DFT results

## Ca2Pt4ZnSn3 (P-4m2), neutral Sn vacancy (4-fold site), 30-atom cell
PBEsol results
DOS within ~0.4 eV of E_F: 0.471 states/eV per atom